First-principles data

compound & case & theory & remark & result \\
\hline
CH3C(CH2)(CH3)N adsorbed on Si-terminated tetragonal WSi2(112) & - & rev-vdW-DF2 & - & net Bader charge of the adsorbate -1.97 e; ΔΦ upon adsorption (1 adsorbate per 1.24 nm²) -0.61 eV; highest-frequency harmonic mode of the adsorbate 3013 cm-1 \\
the gas-phase dissociative ionization e⁻ + Au(PH3) → Au⁺ + PH3 + 2 e⁻ & - & r²SCAN-D4//ωB97X-D3(BJ) & not checked against measurements & thermochemical threshold at 0 K 10.78 eV \\
the first transition state in the aqueous cleavage of the Si-N bond of SiF-NH at a corner of the cage Si4(NH)6, whose other corners bear H (a cluster model of silicon nitride) by HF & 3 further explicit waters, etchant at 1 mol/L, associative path; at this point: Si-F forms & ωB97M-V/SMD//B3LYP-D4 & - & WBI of the Si–N bond to the leaving group 0.76; IAO-derived charge of the silicon center 1.84 e; leaving-nitrogen IAO charge -1.21 e; Wiberg index of the developing Si···F bond 0.16 \\
one Sr atom on suspended single-layer 1T-SnS2 with a closest-spaced pair of V_S, one per face & - & r²SCAN+rVV10 & not checked against measurements; may not be converged; a trap on the path costs more to leave & penetration barrier through the sheet from the landing site 2.07 eV \\
borophosphosilicate glass with three B and two P to 14 Si (modelled as Si28B6P4O75) & reaction Si-O + H2 → Si-H + H-O of one molecule with one Si-O bond, at one 1.6 Å bond picked for a low transition state, with the attacked Si bonded to 4 O, and the leaving O to 2 Si at an angle of 149° to the bond & r²SCAN+rVV10 & the glass is a bond-switching model & zero-point correction ΔE_ZPE for the intact molecule adjacent to the bond before reaction (vs. isolated molecule and pristine glass) 0.13 eV; ΔZPE of reaction (vs. free molecule + bare glass) 0.25 eV \\
Y vacancy on Al/Y-terminated D019 Al3Y(10-10) & lowest-energy termination, no surface reconstruction & DFT (r2SCAN) & not checked against measurements; a lower path may exist & harmonic TST attempt frequency for the [001] hop 240 THz; magnitude of the imaginary mode frequency at the saddle point for the hop along [001] 3.1 THz \\
gas-phase reaction SiMe3(NC4H8) + H2O → SiMe2(NC4H8)(OH) + CH4 & NC4H8: pyrrolidino & ωB97M(2)//PBE0-D3(BJ) & - & molar enthalpy of reaction, Δ_rH_m, at 298 K -111.1 kJ/mol \\
amorphous InGaZnO4 (cooled at 3 K/ps) & O atom (neighbours In at 2.02 Å (which has 5 O), In at 2.05 Å (5 O), In at 2.17 Å (5 O); 2.24 Å from the defect) at an O vacancy (charge +2; the missing O was bonded to 3 In; nearest metals In at 2.3 Å, In at 2.6 Å, In at 2.7 Å, Ga at 2.8 Å and Ga at 3.1 Å) & LAK on r²SCAN geometries & such values missed their lab check; a learned potential made the glass & ¹⁷O QCC (C_Q) 5.43 MHz; quadrupolar asymmetry 0.33 \\
the reaction SiHCH3* → SiCH3* + H* on Co(0001) & - & harmonic transition-state theory on optB88-vdW//rev-vdW-DF2 & the same calculation in rev-vdW-DF2 missed its lab check on barriers & log10 k_f(200 °C) in s⁻¹ 12.8; log10 k_f(300 °C) in s⁻¹ 12.8; log10 k_f(400 °C) in s⁻¹ 12.8; log10(k_rev/s⁻¹) at 300 °C, per site at unit coverages 11.1 \\
amorphous Ga2O3 & O atom (bonded to 3 Ga; 2.48 Å from the defect) at an O vacancy (charge +2; the missing O was bonded to 3 Ga; nearest metals Ga at 2.3 Å, Ga at 2.4 Å, Ga at 2.7 Å, Ga at 3.0 Å and Ga at 3.3 Å) & DFT (r2SCAN) & not checked against measurements; a learned potential made the glass; without the cell's charged background, about 0.2 eV higher per unit of positive charge; with the core hole its sign may differ & initial-state O 1s binding energy relative to the average for oxygen in the defect-free film 0.49 eV; initial-state chemical shift of the O 1s XPS binding energy from the same atom's defect-free value 0.27 eV \\
neutral Y atom interacting with a neutral Hf atom in vacuum & Φ = V/V_C, with V_C the bare-nucleus Coulomb repulsion, lowest electronic state found & scalar-relativistic r²SCAN & not checked against measurements & ratio of the interatomic potential to the unscreened nuclear Coulomb repulsion at 0.8 Å 0.0114; ratio of the interatomic potential to the unscreened nuclear Coulomb repulsion at 0.9 Å 0.00785; ratio of the interatomic potential to the unscreened nuclear Coulomb repulsion at 1 Å 0.00544 \\
C-type yttria & F-for-O substitution, charge 0, spin 1/2, about C1 symmetry, nucleus: Y with 5 O at 2.21 to 2.37 Å and 1 F at 2.60 Å, with the most spin & hybrid DFT (HSE06) & hardly checked against measurements for such a metal; this charge is never the stable one; the orbital term is left out, and may be large; the isotropic part lacks core polarization & ⁸⁹Y isotropic hyperfine coupling constant -67.4 MHz; ⁸⁹Y dipolar hyperfine coupling constant T (A∥ = A_iso + 2T) -2.97 MHz \\
gaseous Mg(OH)(OiPr) & name: hydroxo(isopropoxo)magnesium & ωB97M-V//ωB97X-D3(BJ) & - & Mg 3s contribution to the orbital occupied by the extra electron at the optimized anion geometry 58 %; O 2p contribution to the orbital occupied by the extra electron at the optimized anion geometry 6 %; proportion of the added electron's orbital lying outside the occupied shells of the free atoms at the optimized anion geometry 32 %; root-mean-square radius of the excess electron's orbital at the optimized anion geometry 2.6 angstrom \\
the gas-phase addition WO2Cl2 + H2 → W(OH)2Cl2 & - & PBE0-D3(BJ)//ωB97X-D3(BJ) & not checked against measurements; strong spin-orbit coupling is left out & activation enthalpy at 298 K relative to the separated reactants on the singlet surface 228.2 kJ/mol \\
methylated a-SiO2 (SiOCH model) with 2.8 Si-CH3 and 1.4 OH per nm² & RuO4 adsorbed on a full inhibitor layer of methanesulfonic acid (bound by MeSO3H + OH* → CH3SO3* + H2O; 0.7 per nm²), supercell area of 1.45 nm² & transition-state theory on r²SCAN+rVV10 & not checked against measurements; one patch of a glass that a learned potential made; the slab may have a lower form; with estimated vibrations & E_a(molecular desorption, 250 °C) in the Arrhenius rate law 0.37 eV; log₁₀ of the Arrhenius prefactor for desorption of the intact molecule, in s⁻¹, at 250 °C 15.4; base-10 logarithm of the rate constant for desorption of the intact molecule in s⁻¹ at 150 °C 11.0; base-10 logarithm of the rate constant for desorption of the intact molecule in s⁻¹ at 250 °C 11.9; base-10 logarithm of the rate constant for desorption of the intact molecule in s⁻¹ at 350 °C 12.4 \\
orthorhombic (Pca2_1) ZrO2(001) ferroelectric capacitor with Mo(110) electrodes at zero bias & 6 cation layers thick, bcc Mo strained to match the film, single domain with abrupt interfaces, polarization relative to cubic fluorite & PBEsol with a finer k-mesh on r²SCAN+rVV10 geometries & the same calculation in HSE06 missed its lab check; the film is so thin that its interfaces distort its middle & electron barrier Φ_e at the interface with negative bound polarization charge 1.18 eV; electron Schottky barrier height with polarization pointing toward the interface 1.10 eV; hole SBH at the interface on the tail side of the polarization vector 2.70 eV; hole injection barrier at the electrode to which the polarization points 2.79 eV \\